First-principles data

Calculations on the recoil ejection of I from the surface of hydrogen-terminated silicon (111) surface (one H per topmost atom) after replacing 5.2 hydrogen atoms per square nanometer with iodine (1.15 nm² slab at 0 K, outermost I launched along the outward normal, 1 bond to substrate Si) with r2SCAN meta-GGA yield an I–Si bond length to the surface before the recoil of 2.46 Å and a Bader partial charge on the recoil iodine atom before it is kicked of -0.50 e.